First-principles data

ωB97X-D3(BJ) run on gaseous HfCpBr3⁺, doublet, cation of: tribromo(cyclopentadienyl)hafnium finished: minimum bromine–hafnium–cyclopentadienyl angle = 100 °, ∠(Br–Hf–Cp)_max = 114 °
rev-vdW-DF2 run on surface step CCHCHCHCHO* + O* → CCHCHCHCO* + OH* on the (211) face of rhodium (remark: this method missed its lab check) finished: activation energy relative to the separately adsorbed reactants = 1.50 eV
DFT-r2SCAN run on amorphous oxide with a metal composition of In:Ga:Zn = 2:1:2, Zn atom (bonded to 4 O; 2.67 Å from the defect) at an O vacancy holding two H (charge +2; as one H on metal and a hydroxyl; the missing O was bonded to 1 In, 1 Ga and 2 Zn; nearest metals Zn at 1.8 Å, Zn at 2.0 Å, Ga at 2.2 Å, In at 2.9 Å and Zn at 3.3 Å) (remark: not checked against measurements; a learned potential made the glass; without the cell's charged background, about 0.2 eV higher per unit of positive charge; with the core hole its sign may differ) finished: Zn 1s BE shift (initial state only) vs. mean Zn BE of the defect-free film = 0.16 eV, initial-state Zn 1s core-level shift (CLS) from the same atom's binding energy in the pristine structure = 0.31 eV
ωB97M-V/C-PCM//B3LYP-D4 run on cleavage of the Ge–H bond in the Ge(SiH3)F2–H cluster model of SiGe by HF2⁻ in aqueous solution, plus 3 explicit H2O, etchant conc. 1 M, proceeding associatively (remark: this method missed its lab check; ωB97M-V's barriers for Ge and SiGe are far above those from measured etch rates) finished: ΔG‡(25 °C, largest rise from reactants or any earlier minimum) = 102.5 kJ/mol, lg(k/s⁻¹) per bond from Eyring theory at 25 °C and c(etchant) = 1 mol/L = -5.2
RPBE//rev-vdW-DF2 run on reaction Ru(CH2CHCH2)2(cod)* + O* → Ru(CH2CHCH2)(CH2CCH2)(cod)* + OH* on Ru(0001), cod: 1,5-cyclooctadiene (remark: this method puts whole depositions too far uphill; a bond is so stretched that an adsorbate may be little more than its pieces) finished: energy change of the surface reaction, each species adsorbed on its own = -0.09 eV
B3LYP-D4/C-PCM run on third transition state in the aqueous cleavage of the Si-Ge bond of Si(GeH3)(OH)2-GeH3 (a cluster model of SiGe) by HF with H3O⁺, 3 further explicit waters, etchant at 1 mol/L, its parts already together, associative path; at this point: 2 H transfers finished: Si–Ge distance to the leaving group = 4.139 Å, imag. freq. (abs. value) = 756 cm-1
DFT-r2SCAN run on Ti on Hf's site near the interface of amorphous HfO2 on amorphous SiO2, 0.4 Å into the amorphous HfO2 from interface 2, at a site bonded to 7 O (remark: one site in one model; the glass itself may hold the carrier; includes a wider rearrangement of the stack; not converged with the cell's size; the same calculation in HSE06 missed its lab check) finished: Et − Ev (-1/-3), a-HfO2 = 3.83 eV, Et − Ev (-3/-4), a-HfO2 = 4.44 eV
DFT-r2SCAN run on cubic C [Fd-3m], copper on a lattice site, ground-state configuration in each charge state finished: (2−/−) defect level above the top of the valence band = 3.57 eV, pressure coefficient of ε(-1/-2) − EV = 3 meV/GPa, linear pressure coefficient of E_CBM − ε(-1/-2) = 2 meV/GPa